DFT results

MACE-MPA-0 (machine-learned potential) gives barium lanthanum tantalum oxide (Ba2LaTaO6) (C2/m, monoclinic) a heat of formation of -3.25 eV/atom. mBEEF gives Cs3TaS2Po2 (Fmm2, orthorhombic) an average electron effective mass of 1.01 m₀. HSE06 gives barium lanthanum zirconium oxide (BaLa2ZrO6) (R3, rhombohedral) a mean atomic volume of 16.9 A^3/atom. SevenNet-l3i5 (machine-learned potential) gives LaCuO2 (P63/mmc) a C44 of 10.35 GPa, a highest Γ-point phonon frequency of the simulation cell of 705.3 cm-1 and a Poisson's ratio (Voigt–Reuss–Hill average) of 0.392. MACE-MPA-0 (machine-learned potential) gives intermetallic FeMn2CoAl2 (I4/mmm, tetragonal) a Voigt–Reuss–Hill shear modulus of 76.93 GPa, a modulus of elasticity (Hill average) of 194.9 GPa, a highest Γ-point phonon frequency of the simulation cell of 334.7 cm-1, a ΔH_mix relative to FeCo3Al2 (P4/mmm) and FeMn3Al2 (P4/mmm) of 40.26 meV atom⁻¹, a Poisson's ratio (Voigt–Reuss–Hill average) of 0.266 and a polycrystalline longitudinal sound velocity of 6.176 km/s. GAM predicts that intermetallic CaPdAuAg (I-4m2, tetragonal) has a (ρλ)_ab of 15.86 10⁻¹⁶ Ω m² and a ρλ product along [001] of 12.02 10⁻¹⁶ Ω m². PBEsol gives potassium sodium copper telluride (KNaCu2Te2) (C2/m, monoclinic) a calculated electronic band gap of 0.64 eV. MACE-MPA-0 (machine-learned potential) gives intermetallic WMnAl (I4mm, tetragonal) a mean atomic volume of 13.6 A^3/atom. r2SCAN gives L21 MgSnNi2 an electronic density of states near the Fermi level (within about 0.2 eV) of 0.488 states/eV per atom, a Fermi-surface average of vF of 6.611 10⁵ m/s, an unscreened plasma energy averaged over polarisation directions of 6.546 eV and a mean ρ0 × λ over crystal directions of 8.176 10⁻¹⁶ Ω m². r2SCAN gives Fr2NbSeCl5 (I4mm) a mean atomic volume of 33.6 A^3/atom. BLYP gives intermetallic Ni2In3 (P-3m1, trigonal) (biaxially strained by +1% in the (11-20) plane) an electronic density of states near the Fermi level (within about 0.2 eV) of 0.335 states/eV per atom. HSE06+D3(BJ) gives CaPS2Br (C2/m, monoclinic) a calculated direct gap Eg,dir of 1.259 eV.